Simulation summary

1. gas-phase dissociative electron attachment e⁻ + Co(NH2)(chd) → Co(chd)⁻ + NH2, chd: 1,3-cyclohexadiene: CCSD(T)//ωB97X-D3(BJ) (remark: not checked against measurements; a ground state's spin is unsure; spin-contaminated) thermochemical threshold energy at 0 K 3.04 eV
2. Al7 In1 N8 in Cm, no. 8, Au atom occupying an In lattice site, atomically ordered alloy: DD-RSH-CAM lowest stable charge -2 e
3. In-Ga-O in the amorphous phase (In:Ga at. ratio 1:2), O atom (neighbours Ga at 1.88 Å (which has 4 O), Ga at 1.99 Å (4 O), In at 2.21 Å (4 O); 5.85 Å from the defect) at an O vacancy holding one H (charge 0; as H on metal; the missing O was bonded to 4 In; nearest metals In at 2.0 Å, In at 2.3 Å, In at 2.4 Å, Ga at 3.4 Å and Ga at 3.6 Å): r²SCAN (remark: a learned potential made the glass; it may ionize in a larger cell; this form is never the stable one in HSE06) net s spin on the atom (in its PAW sphere) 0.010 electrons, net p spin on the atom (in its PAW sphere) 0.017 electrons
4. Ru(0001) covered by a quarter monolayer of hcp-hollow O in a (2×2) structure, band of the symmetric C-H stretch of CH3 bonded to C (one mode per cell) at the reacting site after the step ZnEt2 → ZnEt* + Et*, lateral cell size 1.0 nm²: r²SCAN+rVV10 (remark: such values missed their lab check in r2SCAN+rVV10; the product may have lower forms) harmonic wavenumber 2990 cm-1, anharmonic wavenumber (Morse estimate) 2859 cm-1, harmonic wavenumber with D in place of H 2148 cm-1
5. alpha-cristobalite SiO2 (101) surface carrying 4.9 × 10¹⁴ single silanols/cm², band of the O-H stretch of OH bonded to Hf and Si (one mode per cell) at the reacting site before the step Hf-O-H* + SiH(NMe2)3 → Hf-O-SiH(NMe2)2* + HNMe2 (earlier: HfCl4 binds at O-H and loses Cl as HCl, then H2O replaces the grafted group's Cl with OH, releasing HCl (three times)), lateral cell size 1.6 nm²: PBEsol (remark: not checked against measurements) infrared intensity (per cell, field normal to the surface) 23 km/mol
6. monoclinic ZrO2 in P21/c, no. 14, interstitial Zr, spin magnetic moments of 0 and 1 μB in charge states +4 and +3, respectively: DD-r²SCAN (remark: an unsure charge correction; from an extrapolated curve; such barriers missed their lab check, and real ones can be far lower) classical capture barrier from the configuration-coordinate curves (electron capture at charge +4) 1.04 eV
7. gaseous SiEt(OMe), name: ethyl(methoxo)silicon: binary-encounter-Bethe (BEB) theory on Hartree-Fock orbitals with an ωB97M-V threshold (remark: this method missed its lab check) peak total electron-impact ionization cross section 13.3 Å²
8. WO3 (amorphous), reaction W-O + H2 → W-H + H-O of one molecule with one W-O bond, reaction at the bond whose TS lies lowest of those examined: r²SCAN on r²SCAN+rVV10 geometries (remark: barely checked against measurements; a learned potential made the glass; its cells are open ones, with large voids; probably about 0.2 eV too low, to judge by coupled cluster on molecules; the search is unsure in glasses with a metal; reducing the cations instead may be far more favourable; the attacked bond doesn't fully break) activation barrier (from the molecule's lowest state beside the bond) 1.42 eV
9. wurtzite AlN, Zr atom occupying an Al lattice site neighboring a N vacancy, charge +1, spin 1/2, about Cs symmetry, nucleus: Al with 4 N at 1.88 to 1.96 Å, 4.75 Å from the atom with the most spin: PBEsol on HSE06 geometries quadrupole coupling eQVzz/h of ²⁷Al 6.37 MHz, net spin on the atom (in its Voronoi cell) 0.006 electrons
10. clean Mo(110) surface, Si atom (bonded to 2 H and 2 N, and to 2 Mo of the surface) of intact adsorbed SiH2(NMe2)2, surface coverage 0.89 nm⁻²: PBEsol ΔSCF on r²SCAN+rVV10 geometries (remark: its lab check passed, but had no case like this) core-level Si 2p3/2 binding energy (from the Fermi level, calibrated to one measured line) 100.54 eV
11. amorphous HfSiO4, reaction Hf-O + H2S → Hf-SH + H-O of one molecule with one Hf-O bond, at one 2 Å bond picked for a low transition state, with the attacked Hf bonded to 6 O, and the leaving O to 1 Si and 1 Hf at an angle of 164° to the bond: r²SCAN+rVV10 (remark: a learned potential made the glass; other bonds change too) zero-point correction to the energy of the molecule beside the bond before it reacts (relative to the free gas and the empty glass) 0.09 eV
12. 3C-SiC, C antisite on the Si site neighboring a Si vacancy, 3C polytype, charge state -1, S = 3/2, approximately Cs symmetry: DD-PBE0 on HSE06 geometries (remark: such values missed their lab check; not corrected for spin contamination; values under 150 MHz may be the supercell's) zero-field splitting D (spin-spin part only) -345 MHz, size of the zero-field splitting E (spin-spin part only) 95 MHz